{"compound": "MoW2N3", "space_group": "P-62c", "method": "DFT (PBEsol)", "remark": "doubtful: the cell's symmetry or starting geometry may have kept it from a lower structure", "mean nearest-neighbour distance [Å]": 2.174, "shortest center-to-vertex distance in the N coordination polyhedron [Å]": 2.169, "longest N–X distance (X = first-shell neighbor) [Å]": 2.184}
{"compound": "Ga4SbAs2P", "space_group": "P-42m", "system": "+2% isotropic strain within the (001) plane", "method": "PET-OMAD-S (machine-learned potential)", "V/N [A^3/atom]": 23.8}